| compound | symmetry | theory | remark | net spin moment [Bohr magnetons per atom] |
|---|---|---|---|---|
| monoclinic NaTlAs4O12 | C2/m | r2SCAN+rVV10 | - | 0.00 |
| Be2SnSiAs4 | Pc | r²SCAN | - | 0.00 |
| tetragonal ordered Mg0.5Zn0.5SnAs2 | I-4 | r2SCAN+rVV10 | - | 0.00 |
| cubic Y-Ni-Ir compound Y2NiIr | Fm-3m | r²SCAN | - | 0.00 |
| rhombohedral YAl(BO3)2 | R-3 | r²SCAN | - | 0.00 |
| BiFeBr4 | P4/nnc | r²SCAN | - | 0.00 |
| AlTe | P63/mmc | HSE06+D3 | - | 0.00 |
| triclinic Ag7(SeO3)4 | P1 | r²SCAN | - | 0.00 |
| K2NiF4-type Ba2RuO4 | I4/mmm | r²SCAN | the magnetic order is undecided | 0.29 |
| tetragonal NaHf2Ta2Al13Si | P4/nmm | GGA-PBEsol | - | 0.00 |
| orthorhombic SiAs2O5 | Pbcm | HSEsol | - | 0.00 |
| trigonal Hf4SbN4Te | P-3m1 | r²SCAN | - | 0.00 |